Calculated properties

subsurface O interstitial at the Si-terminated IrSi(011) surface, axes b < a < c, O adlayer of 10.2 atoms/nm² (8 per cell), minimum-energy site at depth 2.15–4.3 Å for the most weakly bound atom, with the rest left on the surface
functional: rev-vdW-DF2
remark: the layer reconstructs the surface, and other reconstructions may be lower
vibrational wavenumber of O in the frozen host (lowest of its three modes): 265 cm^-1
O vibrational frequency (second highest of three modes, frozen lattice): 674 cm^-1
O vibrational frequency (highest of three modes, frozen lattice): 753 cm^-1